[optB88-vdW//rev-vdW-DF2] NH₂NH* dissociation to NH₂N* + H* at the (321) surface of molybdenum (remark: not checked against measurements): reaction energy with each species adsorbed separately = -0.63 eV
[scalar-relativistic r2SCAN] an isolated pair of neutral C and N atoms, lowest electronic state found, relative to the separate atoms (remark: not checked against measurements): two-body interaction energy at 0.05 Å separation = 8780.5 eV, two-body interaction energy at 0.07 Å separation = 5634.4 eV, two-body interaction energy at 0.1 Å separation = 3400.0 eV, two-body interaction energy at 0.125 Å separation = 2409.9 eV, two-body interaction energy at 0.15 Å separation = 1777.4 eV, two-body interaction energy at 0.2 Å separation = 1043.6 eV